{"compound": "In3Pd2", "space_group": "#164", "system": "substitutional Y on the Pd site, 8.33% Y-doped", "method": "DFT (r2SCAN)", "density of electronic states g(E) within roughly 0.4 eV on either side of the Fermi level [states/eV per atom]": 0.312}
{"compound": "LaSi4Zr7", "space_group": "#5", "system": "pair in the middle configuration", "method": "DFT (PBEsol)", "density of electronic states g(E) within roughly 0.4 eV on either side of the Fermi level [states/eV per atom]": 0.685, "defect–defect interaction energy (negative if attractive) [eV]": -0.204}
{"compound": "As3Nb8P5", "space_group": "#25", "system": "substitutional Ta on the Nb site (site 8 of 8), 12.5% Ta-doped", "method": "optB86b-vdW", "density of electronic states g(E) within roughly 0.4 eV on either side of the Fermi level [states/eV per atom]": 0.279}
{"compound": "In3N2P", "space_group": "P3m1", "system": "Si substituting for In (site 3 of 6), 1 in 18", "method": "hybrid DFT (HSE06)", "density of electronic states g(E) within roughly 0.4 eV on either side of the Fermi level [states/eV per atom]": 0.045}
{"compound": "LaNb2Al4", "space_group": "I4/mmm", "system": "neutral Nb vacancy, 28-atom cell", "method": "DFT (PBEsol)", "density of electronic states g(E) within roughly 0.4 eV on either side of the Fermi level [states/eV per atom]": 0.704}
{"compound": "Ba5Ga2Sb", "space_group": "#69", "system": "substitutional Sr on the Ba site (4-fold site), 1 of 20 replaced", "method": "hybrid DFT (HSE06)", "density of electronic states g(E) within roughly 0.4 eV on either side of the Fermi level [states/eV per atom]": 0.746}
{"compound": "NiRhTa6", "space_group": "#200", "method": "MS-B86bl", "density of electronic states g(E) within roughly 0.4 eV on either side of the Fermi level [states/eV per atom]": 0.735}
{"compound": "AlCuScZn", "space_group": "#216", "system": "substitutional Y on the Sc site, 1 of 8 replaced", "method": "hybrid DFT (HSE06)", "density of electronic states g(E) within roughly 0.4 eV on either side of the Fermi level [states/eV per atom]": 0.245}
{"compound": "CuIr4La2Si3", "space_group": "#115", "method": "SOGGA", "density of electronic states g(E) within roughly 0.4 eV on either side of the Fermi level [states/eV per atom]": 0.515}
{"compound": "AuBi2Pd3Sb6", "space_group": "#148", "system": "neutral Au-on-Bi antisite, supercell of 48 atoms", "method": "SCAN+rVV10", "density of electronic states g(E) within roughly 0.4 eV on either side of the Fermi level [states/eV per atom]": 0.392}
{"compound": "Al3GaGe2W3", "space_group": "#5", "system": "substitutional Zn on the Al site (next to 3 Ga, 2 Ge and 5 W), 1 of 9 replaced", "method": "DFT (PBEsol)", "density of electronic states g(E) within roughly 0.4 eV on either side of the Fermi level [states/eV per atom]": 0.317}
{"compound": "Hf4ZrC2N3", "space_group": "I4mm", "method": "r2SCAN+SOC", "density of electronic states g(E) within roughly 0.4 eV on either side of the Fermi level [states/eV per atom]": 0.242}
{"compound": "OPb2Ti5V", "space_group": "#8", "method": "DFT-LDA", "density of electronic states g(E) within roughly 0.4 eV on either side of the Fermi level [states/eV per atom]": 0.952}
{"compound": "Au2In3Sb", "space_group": "#115", "system": "substitutional Zn on the Au site, 1 of 8 replaced", "method": "DFT (PBEsol)", "density of electronic states g(E) within roughly 0.4 eV on either side of the Fermi level [states/eV per atom]": 0.371}
{"compound": "fluorite-type PtSn2", "system": "substitutional Al on the Pt site, 1 of 8 replaced", "method": "OFR2", "remark": "doubtful", "density of electronic states g(E) within roughly 0.4 eV on either side of the Fermi level [states/eV per atom]": 0.421}
{"compound": "CrHfN", "space_group": "#129", "system": "substitutional Mn on the Cr site, 1 of 8 replaced", "method": "DFT (PBEsol)", "density of electronic states g(E) within roughly 0.4 eV on either side of the Fermi level [states/eV per atom]": 0.490, "spin polarisation in the vicinity of the Fermi level [%]": 0.40, "net magnetic moment of the simulation cell (spin only) [Bohr magnetons]": 0.407, "largest on-site spin moment [Bohr magnetons]": 0.421}
{"compound": "Al7Zn2", "space_group": "#162", "method": "hybrid DFT (HSE06)", "remark": "doubtful", "density of electronic states g(E) within roughly 0.4 eV on either side of the Fermi level [states/eV per atom]": 0.291}
{"compound": "BaGe3Pt", "space_group": "#107", "system": "substitutional Pd on the Pt site, 1 of 5 replaced", "method": "SCAN+rVV10", "density of electronic states g(E) within roughly 0.4 eV on either side of the Fermi level [states/eV per atom]": 0.331}
{"compound": "CoO4Pt", "space_group": "#109", "system": "substitutional Al on the Co site, 1 of 4 replaced", "method": "mBEEF", "density of electronic states g(E) within roughly 0.4 eV on either side of the Fermi level [states/eV per atom]": 0.420, "spin polarisation in the vicinity of the Fermi level [%]": -35.14, "net magnetic moment of the simulation cell (spin only) [Bohr magnetons]": 3.672, "largest on-site spin moment [Bohr magnetons]": 0.262}
{"compound": "NbO4Sr2", "space_group": "#139", "system": "substitutional In on the Nb site, 1 of 5 replaced", "method": "AM05", "density of electronic states g(E) within roughly 0.4 eV on either side of the Fermi level [states/eV per atom]": 0.267}
{"compound": "hexagonal PZr", "method": "DFT (PBEsol)", "density of electronic states g(E) within roughly 0.4 eV on either side of the Fermi level [states/eV per atom]": 0.301}
{"compound": "Al3PtRu2", "space_group": "#65", "system": "substitutional Zn on the Al site (14-fold site), 1 of 12 replaced", "method": "GAM", "density of electronic states g(E) within roughly 0.4 eV on either side of the Fermi level [states/eV per atom]": 0.508}
{"compound": "Ti5Mo3C2N2", "space_group": "C2", "system": "neutral Ti vacancy (site 1 of 4), 36-atom cell", "method": "r2SCAN+SOC", "density of electronic states g(E) within roughly 0.4 eV on either side of the Fermi level [states/eV per atom]": 0.506}
{"compound": "Ga6In3Mg6Tl", "space_group": "#5", "method": "vdW-DF2", "density of electronic states g(E) within roughly 0.4 eV on either side of the Fermi level [states/eV per atom]": 0.400}